Simulation summary

antiparallel bilayer of CdI₂-type ZnCl₂ sliding from AbC AcB to AbC BaC stacking, sites labeled bottom to top, uppercase for anions and lowercase for cations by rev-vdW-DF2 (remark: not checked against measurements) → E_DW (shear wall, FK model) 0.366 eV/nm, tensile DW energy (FK model) 0.658 eV/nm, domain wall (DW) width (tensile type, Frenkel-Kontorova estimate) 5.70 nm
GaSe-type In₂SeTe bilayer (upper layer Se-In-In-Te, lower layer Te-In-In-Se, from the bottom) sliding from AbbA BccB to AbbA CaaC stacking, sites labeled bottom to top, uppercase for anions and lowercase for cations by rev-vdW-DF2 (remark: not checked against measurements; sensitive to the choice of valence shells) → E_DW (shear wall, FK model) 0.695 eV/nm, tensile DW energy (FK model) 1.139 eV/nm, domain wall (DW) width (tensile type, Frenkel-Kontorova estimate) 4.97 nm
AbBcBbA BcCaCcB → AbBcBbA CaAbAaC interlayer slide in parallel bilayer WSi₂N₄, biaxial strain ε = -4%, site order: bottom to top, uppercase = anion by r2SCAN+rVV10 (remark: not checked against measurements) → E_DW (shear wall, FK model) 1.574 eV/nm, tensile DW energy (FK model) 2.731 eV/nm, domain wall (DW) width (tensile type, Frenkel-Kontorova estimate) 14.72 nm
MoSSe bilayer sliding from AbA BcB to AbA CaC stacking, lower layer S-Mo-Se and upper layer Se-Mo-S from the bottom, P_⊥ = 1 GPa, sites bottom → top, anions uppercase by DFT-LDA (remark: not checked against measurements) → E_DW (shear wall, FK model) 1.196 eV/nm, tensile DW energy (FK model) 1.912 eV/nm, domain wall (DW) width (tensile type, Frenkel-Kontorova estimate) 5.00 nm
R-type H-WTe₂ homobilayer undergoing interlayer translation from AbA BcB to AbA CaC registry, sites labeled bottom to top, uppercase for anions and lowercase for cations by DFT-LDA (remark: not checked against measurements) → E_DW (shear wall, FK model) 1.081 eV/nm, tensile DW energy (FK model) 1.661 eV/nm, domain wall (DW) width (tensile type, Frenkel-Kontorova estimate) 5.20 nm